DFT results

CuZnS2 [R3m, #160], compare: mixture by PBEsol against the same mixture relaxed again => E(compound) − E(competing-phase mixture) in PBEsol 46 meV/atom
Cs8Pt [I4/m, #87], compare: mixture by PBEsol against the same mixture relaxed again => E(compound) − E(competing-phase mixture) in PBEsol 89 meV/atom
Ni3InGe2 [P6/mmm], compare: mixture by PBEsol against the same mixture relaxed again => E(compound) − E(competing-phase mixture) in PBEsol -6 meV/atom
Si13C14P [R3, #146], compare: mixture by PBEsol against the same mixture relaxed again => E(compound) − E(competing-phase mixture) in PBEsol 27 meV/atom
Sc3SiB5 [R32, #155], compare: mixture by PBEsol against the same mixture relaxed again => E(compound) − E(competing-phase mixture) in PBEsol 31 meV/atom
Pb4Bi2Te [R-3m, #166], compare: mixture by PBEsol against the same mixture relaxed again => E(compound) − E(competing-phase mixture) in PBEsol 68 meV/atom